Relaxed structures from a DFT study of B on C's site next to Sn on C's site in C (Fd-3m)

They can include metastable forms, forms that only their symmetry keeps from distorting, and reference structures, such as a clean host or a free molecule. Many lattices were held, and may come from another functional. Learned potentials proposed many of the starting structures, and made any amorphous part.

A supercell with the defect (1 B, 94 C and 1 Sn atoms, charge +1), relaxed in r2SCAN:
96
Lattice="-7.1196 3.5598 3.5598 -7.1196 -5.3397 1.7799 0 1.7799 8.8994" pbc="T T T"
C -4.016 -2.221 1.332
C -2.218 -0.446 1.313
C -4.925 -3.155 2.187
C -3.094 -1.317 2.191
C -1.35 0.433 2.217
C -4.872 0.505 2.169
C -5.992 -2.396 2.945
C -3.845 -0.239 2.954
C -7.604 -4.05 3.107
C -7.576 -0.446 3.107
C -5.777 1.363 3.097
C -2.187 1.373 3.114
C -6.741 -3.179 3.977
C -10.229 -3.1 4.003
C -8.458 -1.33 4.011
C -6.702 0.485 3.963
C -3.054 0.51 3.982
C -8.457 2.235 3.99
C -4.893 2.235 4.005
Sn -4.97 -1.27 4.073
C -11.12 -2.219 4.892
C -7.578 -2.233 4.895
C -9.35 -0.44 4.899
C -2.208 -0.443 4.896
C -7.601 1.377 4.908
C -3.977 1.366 4.894
C -5.785 3.117 4.891
B -6.1 -0.103 5.236
C -8.443 -3.101 5.784
C -13.804 -1.35 5.774
C -6.7 -1.381 5.824
C -10.238 -1.33 5.788
C -1.329 0.446 5.786
C -8.477 0.456 5.795
C -4.826 0.486 5.827
C -6.684 2.245 5.791
C -3.103 2.238 5.787
C -7.556 -4.003 6.674
C -9.338 -2.219 6.675
C -5.776 -2.244 6.702
C -11.136 -0.448 6.678
C -7.598 -0.43 6.713
C -3.977 -0.445 6.705
C -9.354 1.345 6.685
C -2.217 1.334 6.674
C -5.796 1.369 6.707
C -7.57 3.121 6.677
C -6.67 -3.128 7.573
C -8.455 -1.352 7.574
C -12.019 -1.34 7.566
C -4.893 -1.336 7.575
C -10.211 0.408 7.582
C -3.104 0.446 7.578
C -6.683 0.451 7.585
C -8.454 2.227 7.567
C -4.89 2.238 7.578
C -6.677 4.004 7.566
C -7.559 -2.239 8.449
C -11.121 -2.224 8.455
C -12.903 -0.46 8.453
C -9.337 -0.467 8.451
C -5.785 -0.448 8.456
C -7.57 1.337 8.461
C -4.002 1.336 8.455
C -5.784 3.118 8.457
C -10.961 1.173 8.66
C -8.453 -3.119 9.341
C -10.238 -1.348 9.35
C -6.684 -1.346 9.33
C -8.469 0.437 9.334
C -4.9 0.445 9.341
C -6.678 2.226 9.345
C -3.118 2.23 9.334
C -11.991 0.387 9.405
C -10.173 2.201 9.41
C -5.787 -2.258 10.201
C -9.347 -2.233 10.226
C -7.603 -0.453 10.19
C -5.784 1.333 10.22
C -7.556 3.114 10.236
C -4.005 3.149 10.202
C -11.124 -0.478 10.267
C -9.305 1.334 10.273
C -12.011 -1.336 11.125
C -8.474 -1.345 11.115
C -10.229 0.442 11.14
C -6.74 0.416 11.063
C -8.443 2.222 11.139
C -6.671 4.012 11.113
C -12.898 -0.453 12.006
C -9.342 -0.442 12.017
C -11.12 1.333 12.02
C -9.338 3.115 12.02
C -7.559 4.89 12
C -12.016 0.431 12.892
C -10.239 2.227 12.91

A supercell with the defect (1 B, 94 C and 1 Sn atoms, charge +1), relaxed in HSE06:
96
Lattice="-7.1196 3.5598 3.5598 -7.1196 -5.3397 1.7799 0 1.7799 8.8994" pbc="T T T"
C -4.016 -2.221 1.332
C -2.218 -0.447 1.313
C -4.924 -3.155 2.187
C -3.094 -1.317 2.191
C -1.35 0.432 2.217
C -4.873 0.505 2.168
C -5.992 -2.395 2.946
C -3.847 -0.239 2.956
C -7.604 -4.05 3.106
C -7.576 -0.447 3.106
C -5.776 1.363 3.096
C -2.187 1.372 3.114
C -6.741 -3.18 3.978
C -10.229 -3.101 4.002
C -8.457 -1.331 4.01
C -6.702 0.484 3.958
C -3.054 0.511 3.983
C -8.456 2.234 3.989
C -4.892 2.234 4.005
Sn -4.974 -1.267 4.076
C -11.12 -2.219 4.892
C -7.577 -2.235 4.894
C -9.35 -0.441 4.899
C -2.209 -0.443 4.896
C -7.599 1.375 4.908
C -3.977 1.366 4.893
C -5.785 3.116 4.891
B -6.111 -0.092 5.248
C -8.443 -3.102 5.784
C -6.7 -1.385 5.824
C -13.803 -1.35 5.774
C -10.238 -1.33 5.788
C -1.329 0.446 5.786
C -8.476 0.455 5.795
C -4.824 0.487 5.827
C -6.683 2.244 5.791
C -3.103 2.238 5.787
C -7.556 -4.003 6.674
C -9.338 -2.219 6.675
C -5.776 -2.245 6.702
C -11.136 -0.448 6.677
C -7.597 -0.43 6.712
C -3.976 -0.446 6.706
C -9.354 1.345 6.685
C -2.217 1.334 6.674
C -5.795 1.369 6.708
C -7.57 3.121 6.677
C -6.67 -3.128 7.573
C -8.455 -1.352 7.574
C -12.019 -1.34 7.566
C -4.892 -1.336 7.575
C -10.212 0.409 7.582
C -3.103 0.446 7.578
C -6.683 0.451 7.585
C -8.454 2.227 7.567
C -4.889 2.238 7.578
C -6.677 4.003 7.566
C -7.559 -2.239 8.449
C -11.121 -2.224 8.455
C -12.904 -0.459 8.453
C -9.337 -0.467 8.451
C -5.785 -0.448 8.456
C -7.57 1.337 8.46
C -4.002 1.336 8.455
C -5.784 3.118 8.457
C -10.963 1.175 8.661
C -8.453 -3.119 9.341
C -10.238 -1.347 9.35
C -6.684 -1.346 9.33
C -8.469 0.437 9.333
C -4.9 0.445 9.34
C -6.678 2.226 9.344
C -3.118 2.229 9.334
C -11.992 0.387 9.405
C -10.173 2.202 9.411
C -5.787 -2.257 10.201
C -9.347 -2.234 10.226
C -7.603 -0.454 10.19
C -5.784 1.333 10.221
C -7.556 3.114 10.236
C -4.004 3.148 10.201
C -11.123 -0.479 10.267
C -9.305 1.334 10.272
C -12.011 -1.336 11.124
C -8.473 -1.345 11.115
C -10.229 0.442 11.139
C -6.741 0.417 11.062
C -8.443 2.223 11.138
C -6.671 4.012 11.113
C -12.897 -0.453 12.006
C -9.342 -0.443 12.017
C -11.12 1.332 12.019
C -9.338 3.115 12.02
C -7.559 4.89 12
C -12.016 0.431 12.892
C -10.238 2.227 12.91

A supercell with the defect (1 B, 94 C and 1 Sn atoms, charge +1), relaxed in PBEsol:
96
Lattice="-7.1196 3.5598 3.5598 -7.1196 -5.3397 1.7799 0 1.7799 8.8994" pbc="T T T"
C -4.016 -2.222 1.332
C -2.218 -0.446 1.313
C -4.923 -3.154 2.187
C -3.094 -1.319 2.191
C -1.351 0.432 2.218
C -4.875 0.505 2.169
C -5.995 -2.398 2.943
C -3.843 -0.237 2.952
C -7.604 -4.05 3.106
C -7.576 -0.445 3.107
C -5.778 1.363 3.097
C -2.186 1.373 3.114
C -6.741 -3.18 3.979
C -10.229 -3.101 4.003
C -8.457 -1.33 4.011
C -6.704 0.488 3.96
C -3.054 0.51 3.984
C -8.457 2.235 3.989
C -4.893 2.234 4.005
Sn -4.971 -1.269 4.074
C -11.12 -2.219 4.892
C -7.577 -2.233 4.895
C -9.349 -0.441 4.899
C -2.21 -0.443 4.896
C -7.601 1.377 4.908
C -3.977 1.366 4.894
C -5.784 3.116 4.891
B -6.103 -0.099 5.241
C -8.443 -3.101 5.784
C -13.803 -1.35 5.774
C -6.701 -1.384 5.826
C -10.238 -1.331 5.788
C -1.329 0.446 5.787
C -8.476 0.455 5.794
C -4.821 0.488 5.828
C -6.683 2.244 5.79
C -3.103 2.238 5.787
C -7.556 -4.003 6.675
C -9.338 -2.218 6.675
C -5.777 -2.244 6.702
C -11.135 -0.448 6.677
C -7.598 -0.43 6.712
C -3.976 -0.445 6.705
C -9.355 1.344 6.684
C -2.217 1.334 6.674
C -5.796 1.367 6.706
C -7.57 3.121 6.677
C -6.67 -3.128 7.573
C -8.455 -1.353 7.574
C -12.02 -1.34 7.566
C -4.892 -1.336 7.575
C -10.212 0.408 7.58
C -3.103 0.447 7.579
C -6.683 0.45 7.584
C -8.454 2.227 7.567
C -4.889 2.238 7.578
C -6.678 4.003 7.566
C -7.559 -2.239 8.449
C -11.121 -2.224 8.455
C -12.904 -0.459 8.453
C -9.337 -0.467 8.451
C -5.784 -0.448 8.455
C -7.57 1.337 8.46
C -4.002 1.336 8.455
C -5.785 3.118 8.457
C -10.959 1.171 8.663
C -8.453 -3.119 9.341
C -10.238 -1.347 9.35
C -6.684 -1.346 9.331
C -8.47 0.437 9.333
C -4.9 0.445 9.341
C -6.678 2.226 9.344
C -3.119 2.23 9.334
C -11.994 0.387 9.405
C -10.172 2.203 9.41
C -5.788 -2.258 10.201
C -9.347 -2.233 10.226
C -7.604 -0.454 10.189
C -5.784 1.333 10.221
C -7.557 3.115 10.236
C -4.004 3.149 10.202
C -11.123 -0.479 10.267
C -9.305 1.334 10.273
C -12.011 -1.336 11.124
C -8.473 -1.345 11.115
C -10.229 0.442 11.139
C -6.741 0.419 11.063
C -8.443 2.223 11.139
C -6.671 4.012 11.113
C -12.898 -0.453 12.006
C -9.341 -0.443 12.017
C -11.119 1.333 12.019
C -9.338 3.115 12.02
C -7.559 4.89 12
C -12.015 0.431 12.892
C -10.238 2.227 12.91

A supercell with the defect (1 B, 94 C and 1 Sn atoms, charge +1), relaxed in RPBE:
96
Lattice="-7.1196 3.5598 3.5598 -7.1196 -5.3397 1.7799 0 1.7799 8.8994" pbc="T T T"
C -4.016 -2.222 1.332
C -2.218 -0.446 1.313
C -4.923 -3.155 2.187
C -3.094 -1.319 2.191
C -1.35 0.432 2.218
C -4.875 0.504 2.169
C -5.993 -2.399 2.942
C -3.843 -0.238 2.952
C -7.604 -4.05 3.106
C -7.575 -0.446 3.108
C -5.777 1.363 3.097
C -2.186 1.373 3.114
C -6.74 -3.179 3.979
C -10.229 -3.101 4.003
C -8.457 -1.33 4.011
C -6.704 0.487 3.961
C -3.054 0.51 3.984
C -8.457 2.235 3.989
C -4.892 2.234 4.005
Sn -4.975 -1.266 4.077
C -11.119 -2.22 4.892
C -7.576 -2.233 4.895
C -9.349 -0.441 4.899
C -2.21 -0.443 4.896
C -7.601 1.376 4.908
C -3.977 1.366 4.894
C -5.784 3.116 4.891
B -6.107 -0.095 5.245
C -8.443 -3.101 5.784
C -13.803 -1.35 5.774
C -6.701 -1.383 5.826
C -10.238 -1.331 5.788
C -1.329 0.446 5.786
C -8.476 0.455 5.794
C -4.823 0.488 5.828
C -6.683 2.244 5.79
C -3.103 2.238 5.787
C -7.556 -4.003 6.675
C -9.338 -2.219 6.675
C -5.776 -2.244 6.702
C -11.135 -0.448 6.677
C -7.598 -0.43 6.712
C -3.977 -0.446 6.705
C -9.355 1.345 6.684
C -2.217 1.334 6.674
C -5.796 1.368 6.706
C -7.57 3.121 6.677
C -6.67 -3.128 7.573
C -8.455 -1.353 7.574
C -12.019 -1.34 7.565
C -4.892 -1.336 7.575
C -10.212 0.408 7.58
C -3.103 0.447 7.578
C -6.683 0.45 7.584
C -8.454 2.227 7.567
C -4.889 2.238 7.578
C -6.678 4.003 7.566
C -7.559 -2.239 8.449
C -11.121 -2.224 8.455
C -12.904 -0.459 8.453
C -9.337 -0.468 8.451
C -5.784 -0.448 8.456
C -7.57 1.337 8.46
C -4.002 1.336 8.455
C -5.785 3.118 8.457
C -10.959 1.171 8.661
C -8.453 -3.119 9.341
C -10.238 -1.347 9.35
C -6.684 -1.346 9.331
C -8.47 0.437 9.333
C -4.9 0.445 9.341
C -6.678 2.226 9.344
C -3.118 2.23 9.334
C -11.993 0.387 9.404
C -10.172 2.203 9.41
C -5.787 -2.258 10.201
C -9.347 -2.234 10.226
C -7.604 -0.454 10.189
C -5.784 1.333 10.221
C -7.557 3.115 10.236
C -4.004 3.149 10.202
C -11.123 -0.479 10.267
C -9.305 1.334 10.273
C -12.011 -1.336 11.124
C -8.473 -1.345 11.115
C -10.228 0.442 11.139
C -6.74 0.419 11.063
C -8.443 2.223 11.139
C -6.671 4.012 11.113
C -12.898 -0.453 12.006
C -9.341 -0.443 12.017
C -11.119 1.332 12.019
C -9.338 3.115 12.02
C -7.559 4.89 12
C -12.015 0.431 12.891
C -10.238 2.227 12.91
